Calculated properties

According to DFT-r2SCAN, Mn2Co2Al7 (C2/m) has a lattice parameter a of 6.221 angstrom, a lattice parameter b of 7.709 angstrom, a cell parameter along the c axis of 6.429 angstrom, a D_calc of 4.625 g cm⁻³, a mean nearest-neighbor separation of 2.438 angstrom and a β (conventional cell) of 104.0 degrees.